Formula	Symmetry	Theory	Density [g/cm³]	Energy above competing phases [meV/atom]	Cohesive energy [eV/atom]	States at Fermi level [per eV per atom]
monoclinic NiPdS2	Pm	DFT (PBE)	5.86	13	4.02	0.05